Calculated properties

| Formula | Method | net magnetization [μB per atom] |
|---|---|---|
| CuAu-I ordered As<sub>2</sub>GaIn | r2SCAN+rVV10 | 0.0 |